- cubic V3Ru in #223: LAK computed electronic band gap 0.00 eV
- trigonal MgCd2S3 in #156, +3.6% biaxial strain in the (0001) plane, other dimensions held: PBEsol (remark: doubtful) electron band mass 0.15 m0
- Pt7Pd in Fm-3m: EAM (force field) VRH shear modulus G 63.40 GPa, VRH-averaged elastic modulus E 177.1 GPa, elastic stiffness c11 345.1 GPa, elastic stiffness c12 254.5 GPa, elastic stiffness c44 79.41 GPa, Poisson's ratio (Voigt–Reuss–Hill average) 0.396
- Cs2Li4PSb in Pmm2: PBEsol+D3(BJ)+SOC bulk modulus K 22 GPa
- monoclinic Rb2OsO2F4 in #12: PBEsol (remark: doubtful) electron band mass 4.21 m0
- rhombohedral RhSc3S6 in #148: WC formation energy per atom -1.56 eV atom⁻¹
- orthorhombic MgPd5 in #65, +1.2% biaxial strain in the (001) plane: PBEsol average volume per atom 14.8 Å^3/atom
- tetragonal Ti2SiC in #123, +1% uniaxial strain along [100], other dimensions held: HSE06 density of states within about 0.2 eV of the Fermi energy 0.102 states/eV per atom, energy relative to the unstrained structure 1.330 meV/atom, uniaxial stress (tension positive) 3.230 GPa
- Ta3Rh5 in Cmmm, +0.8% biaxial strain in the (001) plane: MACE-MPA-0 (machine-learned potential) energy relative to the unstrained structure 1.602 meV/atom, average in-plane stress (σxx + σyy)/2 (tensile > 0) 2.051 GPa
- trigonal Be3MgS3Se in #156: SevenNet-0+D3(BJ) (machine-learned potential) lowest ω_opt(Γ) (< 0 if imaginary) 71.83 cm^-1
- Cs2GeF2Cl4 in I4/mmm, +3% biaxial strain in the (001) plane, other dimensions held: HSE06 computed minimum direct band gap 4.707 eV
- ScGa2AlO6 in C2/m: PBEsol lowest ω_opt(Γ) (< 0 if imaginary) -87.86 cm^-1, average high-frequency dielectric constant 4.445, zero-frequency electronic refractive index (directional average) 2.108